Computed values

[EAM (force field)] CoFeNi [P3m1, No. 156], (11-20) surface plane, 3.7 Å film: specific surface energy = 2.06 J/m2